With r2SCAN meta-GGA, we obtain for cubic silver oxide (Pn-3m, #224) a pressure coefficient of the highest-frequency mode of 11.1 cm-1/GPa, a −d ln ω$_{max}$/d ln V of 1.68, a min. Grüneisen γ (modes ≥ 50 cm-1) of -0.6 and a modulus of volume elasticity of 83 GPa.

Calculations on EuPtSi (P213) with r2SCAN meta-GGA yield a pressure coefficient of the highest-frequency mode of 6.0 cm-1/GPa, a −d ln ω$_{max}$/d ln V of 1.39, a min. Grüneisen γ (modes ≥ 50 cm-1) of -0.2 and a modulus of volume elasticity of 93 GPa.

With r2SCAN meta-GGA, we obtain for Ir$_2$TiAl (I4/mmm, #139) a pressure coefficient of the highest-frequency mode of 2.3 cm-1/GPa, a −d ln ω$_{max}$/d ln V of 1.69, a min. Grüneisen γ (modes ≥ 50 cm-1) of 1.69 and a modulus of volume elasticity of 251 GPa.

With r2SCAN meta-GGA, we obtain for SrB$_2$S$_4$ (R-3, #148) a pressure coefficient of the highest-frequency mode of 6.8 cm-1/GPa, a −d ln ω$_{max}$/d ln V of 0.17, a min. Grüneisen γ (modes ≥ 50 cm-1) of -0.25 and a modulus of volume elasticity of 24 GPa.